HSE06 predicts that Ga2S2Te (010) [Cc] (6.9 Å thick layer) has a mean NN distance of 2.294 Å, a film thickness (nucleus to nucleus) of 7.161 Å and a shortest interatomic distance of 2.092 Å.

r²SCAN gives the V_Se (q = 0) defect (site 2 of 2) in Sc4SiSe3 [I4/mmm] (32-atom supercell) an average outward movement of the atoms coordinating the defect site of 0.004 Å and a maximum displacement of a host atom from its unrelaxed position of 0.056 Å.

r2SCAN+D3(BJ) predicts that a 2D sheet of NbS2Br2 [C2/m] (2-layer slab) has an electron affinity (EA) of 4.1 eV.

r²SCAN predicts that a neutral S vacancy (site 5 of 7) in TaW3S7Te [P1] (24-atom cell) has an electronic DOS in a window of about ±0.4 eV centered on the Fermi energy of 0.259 states/eV per atom.

rVV10 gives the S_W (q = 0) defect (next to 6 S) in WSTe [P-6m2] (24-atom supercell) a theoretical electronic gap between occupied and empty levels of 0.000 eV.

HSE06 gives Fe4Rh5Cu (101) [P4/mmm] (8.8 Å thick layer) a WF of 3.9 eV.

PBEsol gives Zr3Ta3Si2Ge [P-62m] a cell volume per atom of 18 Å3/atom.

HSE06 gives RbTl2InBr4 [P2/m] a theoretical widest gap in the density of states around E_F of 2.680 eV and a theoretical electronic gap between occupied and empty levels of 2.680 eV.

HSE06 predicts that AuAgSn2 (010) [P2_1/m] (4.3 Å thick layer) (remark: doubtful: the k-mesh, or the interpolation on it, may be too coarse) has a WF of 4.4 eV.

r2SCAN+rVV10 predicts that the Cu_Ca defect in CaSnO3 [R-3] (1 out of 8) (remark: doubtful: the run may have ended in a false, metastable or unconverged electronic or spin state) has a ΔE_sub of 6.7 eV.

PET-OMat-S (machine-learned potential) predicts that the P_I (q = 0) defect in Ba2PI [R-3m] (28 atoms per supercell, pure elements as reference) has a ΔE_f of 3.8 eV.

MACE-MPA-0+D3(BJ) (machine-learned potential) predicts that the Cr_Ga defect in B1 GaN (1 out of 27) has a ΔE_sub of -0.4 eV.

PBEsol predicts that a (001) slab of ferberite (FeWO4) (4.9 Å thick layer) has a WF of 5.2 eV.

r²SCAN gives the Sr_Rb defect in RbGaH2 [Pnma] (1 out of 16) a cell parameter a of 7.458 Å, a unit-cell edge length b of 4.557 Å, a cell length c of 9.299 Å, a doped-site bond distance d_avg, averaged over the 8 nearest neighbours of 2.780 Å and a change in cell volume per atom of -0.481 %.

r²SCAN predicts that CSi4 [Imm2] has an electronic DOS in a window of about ±0.4 eV centered on the Fermi energy of 0.053 states/eV per atom.

HSE06 predicts that FrNaLiP [Pmn21] has a mixing energy relative to FrNa2P and FrLi2P in the Pmmn structure of 52.06 meV per atom.

N12 gives BaAuZnGa2 (100) [I-4m2] (6.9 Å thick layer) a WF of 3.0 eV.

r2SCAN+rVV10 predicts that the Sn_In defect (next to 3 As and 1 P) in In4Ga2PAs5 [C2] (1 out of 12) (remark: doubtful) has a ΔE_sub of 1.0 eV.

HSE06 gives the Nb_Zr defect in Zr3Au3Cu2 [P-62m] (1 out of 9) a ΔE_sub of 1.2 eV.

r2SCAN+rVV10+SOC predicts that the In_Sn defect (next to 2 Ge and 2 Si) in SnGe4Si [P1] (1 out of 4) has an electronic DOS in a window of about ±0.4 eV centered on the Fermi energy of 0.147 states/eV per atom.

r²SCAN gives Ca3TeC3 [P-6m2] a median energy of optical transitions of 5.092 eV.

PBEsol predicts that the (100) surface of HfTaN [P4/nmm] (4.9 Å film) has a theoretical band gap of 0.0 eV.

PET-OMat-S (machine-learned potential) gives the V_Ga (q = 0) defect (site 1 of 6) in Ga3AlN2Sb2 [P1] (32 atoms per supercell, pure elements as reference) a ΔE_f of 0.9 eV.

PBEsol predicts that AgPS (100) [Pnma] (5.9 Å thick layer) has an electronic DOS in a window of about ±0.2 eV centered on the Fermi energy of 0.109 states/eV per atom.

r2SCAN+SOC gives the As_Si defect in Pt5PbSi [P4/mmm] (1 out of 4) an electronic DOS in a window of about ±0.4 eV centered on the Fermi energy of 0.245 states/eV per atom.

PBEsol gives the (11-20) surface of NiCuSn2 [P-3m1] (8.0 Å film) a WF of 4.6 eV.

LDA (VWN) gives EuCu2Si2 [I4/mmm] a net spin moment of 1.3 Bohr magnetons per atom.

SOGGA predicts that Sn substituting for Bi (site 1 of 2) in Sc4AsSbBi2 [P2/m] (1 in 8) (remark: doubtful: it includes the strain energy of another functional's geometry) has a ΔE_sub of 0.6 eV.

HSE06 gives ScTi7In2C4P2 [P3m1] (pair in the middle configuration) an electronic DOS in a window of about ±0.4 eV centered on the Fermi energy of 0.367 states/eV per atom.

PBEsol predicts that the Rb_Sr defect in SrCu2O2 [I4_1/amd] (1 out of 6) has a total spin magnetic moment of the cell of 1 μB and a maximum local spin moment of 0.102 μB.

MS1 gives a 2D sheet of Bi3SbGa2Te9 [Cm] (1-layer slab) (remark: doubtful) an electron affinity (EA) of 4.6 eV.

HISS predicts that InBiO4 (100) [Cmmm] (10.2 Å thick layer) (remark: doubtful: it includes the strain energy of another functional's geometry) has a specific surface energy of 2.1 J/m².